Calculations on an O atom (bonded to 1 In and 2 Ga; 3.36 Å from the defect) at interstitial H (charge -1; as H on metal; nearest metals Ga at 1.5 Å, Ga at 3.0 Å, Ga at 3.0 Å, Ga at 3.2 Å and Ga at 3.3 Å) in amorphous In-Ga oxide (In:Ga = 1:5) with LAK on r²SCAN geometries (remark: such values missed their lab check; a learned potential made the glass; usually not the lowest form at this charge) yield a ¹⁷O C_Q of 4.73 MHz.